{"compound": "Pb4Zr3TiO12", "space_group": "P4/mmm", "system": "at a pressure of 2 GPa", "method": "AM05", "mean electron mass [m_e]": 0.78}
{"compound": "ordered Si0.5Ge2.5N4", "space_group": "Pm", "system": "under +5.4% shear between [001] and [010]", "method": "hybrid DFT (HSE06)", "mean electron mass [m_e]": 0.30}
{"compound": "Ba2ScBiO6", "space_group": "R-3", "system": "same cell size and shape as Pb2ScBiO6", "method": "DFT (PBEsol)", "mean electron mass [m_e]": 0.54}
{"compound": "Cd2HfTiO6", "space_group": "R3", "system": "uniaxial ε_[0001] = +3%, ε⊥ = 0", "method": "N12", "mean electron mass [m_e]": 1.02}
{"compound": "AgCdPS4", "space_group": "I-4", "method": "EV93", "mean electron mass [m_e]": 0.35}
{"compound": "AgAlSTe", "space_group": "C2", "system": "C2 order", "method": "DFT (r2SCAN)", "mean electron mass [m_e]": 0.21}
{"compound": "F", "space_group": "R-3m", "system": "at a pressure of 8 GPa", "method": "vdW-DF2", "mean electron mass [m_e]": 0.93}
{"compound": "ordered PbSe0.5Te0.5", "space_group": "Pmn21", "method": "rev-vdW-DF2", "remark": "doubtful", "mean electron mass [m_e]": 0.14}